{"compound": "the reaction CCHO* → HCO* + C* on Ru(0001)", "method": "r2SCAN+rVV10//rev-vdW-DF2", "remark": "not checked against measurements", "ΔE_rxn (species adsorbed separately) [eV]": -0.18}